First-principles data

We ran WC on rhombohedral In5PAs4 [#160] and found that its calculated band gap is 0.00 eV.